Computed values

With r2SCAN, we obtain for the (100) surface plane of Cd1 In2 Sn1 (space group P4/mmm) a surface energy of 0.4 J/m2.
With HSE06, we obtain for Ca1 Sn4 Te5 (space group R3̄m) a calculated band gap of 0.6 eV.